Calculated properties

formula	system	theory	remark	IAO-derived net atomic charge q(O) in the ground state [e]
amorphous InGaZnO4 capped with amorphous SiO2	added O atom (bonded to 1 O at 1.45 Å, 1 Ga at 1.87 Å and 1 Zn at 2.00 Å; 1.7 Å into the amorphous InGaZnO4 from the interface) at interstitial O (charge 0; 1.7 Å into the amorphous InGaZnO4 from the interface) in a stack	HSE06	one small model of the interface	-0.55
amorphous SiO2 capped with amorphous Al2O3	O atom (bonded to 3 Al at 1.74 to 1.85 Å; 4.5 Å from the defect's centre; 5.3 Å into the amorphous Al2O3 from the interface) at an O vacancy (charge 0; 3.7 Å into the amorphous Al2O3 from the interface) in a stack	HSE06	one small model of the interface	-0.90
amorphous In3GaZn2O8 capped with amorphous Al2O3	O atom (bonded to 1 Al at 1.76 Å and 2 In at 2.06 to 2.09 Å; 2.9 Å from the defect's centre; 2.2 Å into the amorphous In3GaZn2O8 from the interface) at an O vacancy with added S (charge 0; 0.4 Å into the amorphous Al2O3 from the interface) in a stack	HSE06	one small model of the interface; includes a wider rearrangement of the stack	-0.86
SiO2 (nitrided) on SiC (4H polytype, polar planes)	O atom (bonded to 3 Si at 1.76 to 1.79 Å; 4.5 Å from the defect's centre; 5.4 Å into the amorphous SiO2 from the interface at the Si face (0001) of 4H-SiC) at an O vacancy (charge +2; 2.3 Å into the amorphous SiO2 from the interface at the C face (000-1) of 4H-SiC) in a stack	HSE06	one small model of the interface	-0.84
amorphous In3GaZn2O8 capped with amorphous HfO2	O atom (bonded to 1 O at 1.47 Å and 2 Hf at 2.16 to 2.20 Å; bonded to the added O; 0.1 Å into the amorphous HfO2 from the interface) at interstitial O (charge 0; 0.4 Å into the amorphous In3GaZn2O8 from the interface) in a stack	HSE06	one small model of the interface	-0.46
amorphous HfO2 on amorphous SiO2	added O atom (bonded to 1 Si at 1.62 Å and 1 Hf at 1.97 Å with an angle of 149°; 0.7 Å into the amorphous SiO2 from the interface) at interstitial O (charge 0; 0.7 Å into the amorphous SiO2 from the interface) in a stack	HSE06	one small model of the interface; includes a wider rearrangement of the stack; atoms move off their sites	-0.82
monolayer WS2 capped with amorphous HfO2	O atom (bonded to 2 Hf at 1.92 to 1.98 Å with an angle of 116°; 2.4 Å from the defect's centre; 1.2 Å into the amorphous HfO2 from the interface) at an O vacancy (charge +1; spin moment 1 μB; 3.2 Å into the amorphous HfO2 from the interface) in a stack	HSE06 on HSE06+D3(BJ) geometries	one small model of the interface	-0.73
SiO2 on Si(001)	O atom (bonded to 2 Si at 1.64 Å with an angle of 145°; 5.0 Å from the defect's centre; 0.7 Å into the Si from the interface) at P on Si's site with added H (charge 0; 3.2 Å into the Si from the interface) in a stack	HSE06	one small model of the interface	-0.89
amorphous Al2O3 film on a β-Ga2O3(-201) substrate	O atom (bonded to 3 Ga at 1.86 to 2.05 Å; 2.1 Å from the defect's centre; 1.6 Å into the β-Ga2O3 from the interface) at an O vacancy (charge +2; 3.1 Å into the β-Ga2O3 from the interface) in a stack	HSE06	one small model of the interface; the glass has partly ordered	-0.75
SiO2 over Si3N4	O atom (bonded to 2 Si at 1.61 to 1.67 Å with an angle of 126°; 2.4 Å from the defect's centre; 0.8 Å into the amorphous Si3N4 from the interface) at a Si dangling bond (backed by two N and one O) with added Br (charge 0; 0.2 Å into the amorphous SiO2 from the interface) in a stack	HSE06	one small model of the interface	-0.89
Al2O3 on arsenic-terminated (001) In0.5Ga0.5As	added O atom (bonded to 1 H at 0.96 Å and 2 Al at 1.84 to 1.98 Å; 0.7 Å into the amorphous Al2O3 from the interface) at an As dangling bond (backed by one Al, one Ga and one In) with added OH (charge -2; 0.1 Å into the In0.5Ga0.5As from the interface) in a stack	HSE06	one small model of the interface; the alloy is an ordered stand-in; the passivant doesn't stay bonded at the defect; the defect has rebonded away from its first site	-0.78